Computed values

DD-PBE0 predicts that interstitial O in amorphous In-Ga-Zn oxide (In:Ga:Zn = 4:2:3) (at a site where it rests at charge 0 as a peroxide ion, with O bonded to In at 2.11 Å, In at 2.29 Å, and O bonded to In at 2.17 Å, In at 2.21 Å) (remark: a learned potential made the glass; not checked against measurements, and a related check on crystals missed; one site in one model) has a (0/-2) defect level below the bottom of the conduction band of 0.93 eV and a (0/-2) defect level above the top of the valence band of 2.14 eV.
PBE0-D3(BJ)//ωB97X-D3(BJ) gives the gas-phase dissociative electron attachment e⁻ + GeHMe2 → GeMe2⁻ + H (remark: not checked against measurements) a thermochemical threshold at 0 K of 1.73 eV.
PBEsol + Boltzmann transport with a constant mean free path predicts that AgSb₂Y in P4/nmm (at the r2SCAN equilibrium geometry) (remark: the same calculation in r2SCAN missed its lab check; may not be converged; so anisotropic that a polycrystal's value can lie far from the mean) has an apparent carrier density 1/(e·abs(⟨R_H⟩)) at 295 K of 21.8 ×10²² cm⁻³ and a carrier Hall mobility normalised to a mean free path of 1 nm at 295 K of 0.127 cm2/V·s.
r2SCAN + Landauer transport predicts that the Σ19 (532)[-111] symmetric tilt grain boundary in CsCl-type RhAl (remark: this method missed its lab check on pure metals' clean boundaries; may not be converged) has an area-specific resistance of 3.36 fΩ m², a mean electron reflectance of 58.9 % and a ballistic Landauer conductance per unit area of 0.1752 ×10¹⁵ S/m².